Within HSE06, a regular Si-Si bond with an added N atom near the SiO2/Si0.5Ge0.5(001) interface, Si0.5Ge0.5 strained to Si (1.6 Å into the Si0.5Ge0.5 from interface 1) (remark: one site in one model; its rebonding leaves an atom further out short of a bond; this method missed its lab check) is found to have an isotropic Ge-73 hyperfine coupling of the atom with the most spin (charge state 0) of -170.7 MHz. a germanium vacancy (V_Ge) in the vicinity of the Ge(001)-GeO2 interface (8.4 Å into the Ge from interface 2, at a site bonded to 4 Ge) was studied in HSE06 (remark: one site in one model; this method missed its lab check), where its isotropic Ge-73 hyperfine coupling of the atom with the most spin (charge state -1) equals -111.5 MHz.